We ran hybrid DFT (HSE06) on N_O defect near the interface between amorphous HfO2 and the amorphous InGaZn4O7 beneath it (6.7 Å from interface 1 on the amorphous InGaZn4O7 side) (remark: one site in one model; a metastable level; the glass itself may hold the carrier; includes a wider rearrangement of the stack; an unsure charge correction; its depth differs with its charge; this method missed its lab check) and found that its Fermi level above the amorphous InGaZn4O7 VBM at which charge states +5 and +4 have equal formation energy is 2.00 eV.